* NaBrCl2 (space group R-3m): DFT (LDA) volume 23.8 Å³ per atom
* Al4PAsSb2 (space group Amm2): DFT-PBEsol energy of formation -0.26 eV per atom
* PdAu2Zn2 (space group R-3m): DFT-PBEsol volume 15.1 Å³ per atom
* Ba2CoO3 (space group Immm): CHGNet 0.3.0 (machine-learned potential) volume 18.0 Å³ per atom
* hexagonal GaTe, [1-100] axis strained uniaxially by -2.4%: r2SCAN+D3(BJ) energy relative to the unstrained cell 4.204 meV/atom, uniaxial stress, positive in tension -1.853 GPa
* CdHgS2 (space group I-42d): SevenNet-0+D3(BJ) (machine-learned potential) volume 25.7 Å³ per atom
* V4Ru6ZnIn (space group I4/mmm): DFT-r2SCAN volume 13.9 Å³ per atom
* CrIr5 (space group Cmmm): DFT-r2SCAN density 20.13 g/cm³, mean distance to the nearest neighbour 2.680 Å, lattice constant a 3.815 Å, lattice constant b 11.47 Å, lattice constant c 3.820 Å, mean distance from the Ir site to its 12 nearest neighbours 2.703 Å
* Ba2Cu3S5 (space group Cmmm): PET-MAD-S 1.6 (machine-learned potential) volume 23.9 Å³ per atom
* BaNb2O6 (space group C2/m), [001] axis strained uniaxially by -2.4%: DFT-PBEsol lowest optical phonon at the zone centre (negative if imaginary) 79.12 cm⁻¹
* Zr6PdSb (space group Pm-3), keeping the Ti6PdSb lattice: WC computed band gap 0.00 eV
* Lu2AlSn3O6 (space group C2/m): DFT-HSE06 energy of formation -2.29 eV per atom
* MgZn4Se3Te2 (space group R3m): DFT-r2SCAN hole mass (harmonic mean over directions) 0.358 m_e
* MoTiCN (space group P2/m): DFT-PBEsol bulk modulus 325 GPa
* Na2AgAuS2 (space group P-6m2): WC volume 20.5 Å³ per atom
* Mg2HfRh4In (space group P4/mmm): PET-OMat-S (machine-learned potential) energy of formation -0.71 eV per atom
* Zr3Au (space group P4/mmm), keeping the Nb3Au lattice: MS-PBEl density of states within about 0.2 eV of the Fermi level 1.152 states/eV per atom, mean Fermi velocity 3.496 10⁵ m/s
* Cs2KRuH6 (space group Fm-3m): DFT-r2SCAN (remark: doubtful: the run may have ended in a false, metastable or unconverged electronic or spin state) energy of formation -0.20 eV per atom
* Ca2GeO4 (space group Pbam): DFT-PBEsol (remark: without LO-TO splitting) top optical phonon 661 cm⁻¹
* LuInC3N6 (space group R3c): CAM-B3LYP volume 14.8 Å³ per atom
* NaCdP (space group P-6m2): WC density of states within about 0.2 eV of the Fermi level 0.041 states/eV per atom
* CaRh3SnGe (space group P-6m2): DFT-PBEsol (remark: doubtful) density of states within about 0.4 eV of the Fermi level 0.512 states/eV per atom
* Cu2C (space group Fm-3m): DFT-r2SCAN density 7.684 g/cm³, mean distance to the nearest neighbour 2.137 Å, lattice constant a 4.936 Å, mean distance from the Cu site to its 4 nearest neighbours 2.137 Å
* Pb2CdS2Se (space group P-3m1): PET-OMat-S (machine-learned potential) energy of formation -0.52 eV per atom